Crystal & Symmetry & Method & Remark & Result \\
\hline
tetragonal Pd₂Cu₂H & No. 123 & r²SCAN & with most of the surface rearranged & Wulff shape elongation 1.06; flatness of the crystal's equilibrium form 1; surface area fraction of the dominant form on the equilibrium crystal shape 46 %; weighted surface energy of the Wulff shape 1.35 J m⁻²; energy of formation of a 5 nm nanocrystal 0.027 eV per atom; equilibrium morphology sphericity 0.95 \\
Eu2HgTl & Fm-3m & r²SCAN+rVV10 & - & Wulff shape elongation 1; flatness of the crystal's equilibrium form 1; weighted surface energy of the Wulff shape 0.843 J m⁻²; energy of formation of a 5 nm nanocrystal -0.415 eV per atom; equilibrium morphology sphericity 0.94 \\
monoclinic CsBiGeS₄ & No. 14 & r²SCAN+rVV10 & - & Wulff shape elongation 1.18; flatness of the crystal's equilibrium form 1.25; surface area fraction of the dominant form on the equilibrium crystal shape 31 %; weighted surface energy of the Wulff shape 0.28 J m⁻²; energy of formation of a 5 nm nanocrystal -0.725 eV per atom; equilibrium morphology sphericity 0.86 \\
monoclinic MgBe₂Te₃ & No. 9 & r²SCAN+rVV10 & - & Wulff shape elongation 1.05; surface area fraction of the dominant form on the equilibrium crystal shape 34 %; equilibrium morphology sphericity 0.90 \\
monoclinic Ho₄Mg₃Ni₂ & No. 10 & r²SCAN & - & Wulff shape elongation 1.16; flatness of the crystal's equilibrium form 1.117; surface area fraction of the dominant form on the equilibrium crystal shape 18 %; weighted surface energy of the Wulff shape 1.04 J m⁻²; energy of formation of a 5 nm nanocrystal -0.073 eV per atom; equilibrium morphology sphericity 0.93 \\
monoclinic Sc₆S₅ & No. 12 & r²SCAN & - & Wulff shape elongation 1; flatness of the crystal's equilibrium form 1; surface area fraction of the dominant form on the equilibrium crystal shape 67 %; weighted surface energy of the Wulff shape 0.70 J m⁻²; energy of formation of a 5 nm nanocrystal -1.804 eV per atom; equilibrium morphology sphericity 0.81 \\
orthorhombic SrAu₂ & No. 74 & r²SCAN+rVV10 & - & Wulff shape elongation 1; flatness of the crystal's equilibrium form 1.24; surface area fraction of the dominant form on the equilibrium crystal shape 48 %; weighted surface energy of the Wulff shape 0.869 J m⁻²; energy of formation of a 5 nm nanocrystal -0.587 eV per atom; equilibrium morphology sphericity 0.93 \\
Na2UW2O10 & P-1 & r²SCAN & - & Wulff shape elongation 1.037; flatness of the crystal's equilibrium form 1.43; surface area fraction of the dominant form on the equilibrium crystal shape 26 %; weighted surface energy of the Wulff shape 0.47 J m⁻²; energy of formation of a 5 nm nanocrystal -2.559 eV per atom; equilibrium morphology sphericity 0.90 \\
RuNbO4 & I41md & r²SCAN & - & Wulff shape elongation 1.31; flatness of the crystal's equilibrium form 1; surface area fraction of the dominant form on the equilibrium crystal shape 54.1 %; weighted surface energy of the Wulff shape 1.26 J m⁻²; energy of formation of a 5 nm nanocrystal -1.996 eV per atom; equilibrium morphology sphericity 0.89 \\
B33 HfNi & - & r²SCAN & - & Wulff shape elongation 1.09; flatness of the crystal's equilibrium form 1.012; surface area fraction of the dominant form on the equilibrium crystal shape 40 %; weighted surface energy of the Wulff shape 2.04 J m⁻²; energy of formation of a 5 nm nanocrystal -0.239 eV per atom; equilibrium morphology sphericity 0.93 \\
Fe3Ge & Pm-3m & r²SCAN & - & Wulff shape elongation 1; flatness of the crystal's equilibrium form 1; surface area fraction of the dominant form on the equilibrium crystal shape 44 %; weighted surface energy of the Wulff shape 1.91 J m⁻²; energy of formation of a 5 nm nanocrystal 0.109 eV per atom; equilibrium morphology sphericity 0.95 \\
tetragonal Cu₂HgSnTe₄ & No. 121 & r²SCAN+rVV10 & - & Wulff shape elongation 1; flatness of the crystal's equilibrium form 1.094; surface area fraction of the dominant form on the equilibrium crystal shape 31 %; weighted surface energy of the Wulff shape 0.46 J m⁻²; energy of formation of a 5 nm nanocrystal -0.058 eV per atom; equilibrium morphology sphericity 0.96 \\